HSE06 (partly with r²SCAN force constants) + T-matrix and Boltzmann transport run on bixbyite In2O3 [Ia-3], Zn on In's site, C2-symmetric In site, neutral, 1 unpaired electron, 1e20 defects/cm³ (remark: the same calculation in r2SCAN missed its lab check; leaves out scattering by the defect's spin or reorientation; the change in the bonds probably reaches beyond the atoms calculated) finished: mean phonon-defect scattering rate (0.5 THz) = 0.14 ns⁻¹, mean phonon-defect scattering rate (1 THz) = 2.2 ns⁻¹, mean phonon-defect scattering rate (1.5 THz) = 11 ns⁻¹, mean phonon-defect scattering rate (2 THz) = 31 ns⁻¹, mean phonon-defect scattering rate (3 THz) = 84 ns⁻¹, mean phonon-defect scattering rate (4 THz) = 59 ns⁻¹
PBEsol (partly with r²SCAN force constants) + T-matrix and Boltzmann transport run on ZnInGaO4 [R3m], vacancy on O's site, ordered model, (3 Ga + 1 Zn)-coordinated O site, neutral, 1e20 defects/cm³ (remark: the same calculation in r2SCAN missed its lab check; the real, disordered material conducts heat much less well; a lower structure may have been missed; this charge state may not be the stable one) finished: mean phonon-defect scattering rate (0.5 THz) = 0.016 ns⁻¹, mean phonon-defect scattering rate (1 THz) = 0.26 ns⁻¹, mean phonon-defect scattering rate (1.5 THz) = 1.5 ns⁻¹, mean phonon-defect scattering rate (2 THz) = 7.3 ns⁻¹, mean phonon-defect scattering rate (3 THz) = 46 ns⁻¹